DFT results

Within HSE06 ΔSCF on r2SCAN+rVV10 geometries, a Sb atom (in C2H5OSb; bonded to O, and to 2 O of the surface) of the adsorbed product of the step O-H* + O-Sb(OEt)2* → (O)2Sb(OEt)* + EtOH (earlier: Sb(OEt)3 binds at O-H and loses OEt as EtOH) on OH-terminated amorphous SiO$_2$ (4.1 OH nm⁻²) (adsorbed at a surface density of 0.69 × 10¹⁴ per cm²) (remark: its lab check passed, but had no case like this; one small patch, and a learned potential made the glass; the surface is metastable, as it has a lower form; its calibration, in a metal, may not carry over; the product may have lower forms; less sure, as electrons probably drifted into a level that the hole pulls down) is found to have a core-level Sb 3d5/2 binding energy (from the vacuum level of the adsorbate-free surface, calibrated to one measured line) of 536.55 eV.